Q: What does optB88-vdW give for trigonal YSiTe3 [#162]?
A: The directionally averaged hole effective mass (harmonic mean) is 0.349 m_0.

Q: What does LDA give for the (100) surface of tetragonal CsKS [#129] (15.1 Å thick film)?
A: The IP is 3.23 eV.